## atomic I adsorbate on the Si termination of NbSi2(10-12) after preadsorption of Nb to an areal density of 16.9 atoms/nm², slab cell with a surface area of 1.53 nm²
rev-vdW-DF2 results
remark: the surface itself rearranges; the layer rearranges into a lower form than its reference; the layer is metastable
closest I(ads)–Nb(surf) contact: 2.93 Å